Calculated properties

compound  symmetry  system  method  mean distance to the nearest neighbour [Å]  shortest distance from Sc to its first shell of neighbours [Å]  longest distance from Sc to its first shell of neighbours [Å]
monoclinic ScAgBr4  P2/m  -2.4% [001] uniaxial strain, lateral dimensions fixed  PBE+D3(BJ)  2.677  2.626  2.692